r²SCAN+rVV10 run on amorphous SiO2 with 4.1 OH per nm², tetrakis(tert-butoxo)hafnium adsorbed on a full inhibitor layer of butylphosphonic acid (bound by BuPO3H2 + OH* → PC4H10O3* + H2O; 3.4 per nm²), 1.45 nm² cell (remark: not checked against measurements; crowded by its periodic images; one patch of a glass that a learned potential made; the slab has a lower form) finished: E_ads of the molecule (negative = bound) = -1.07 eV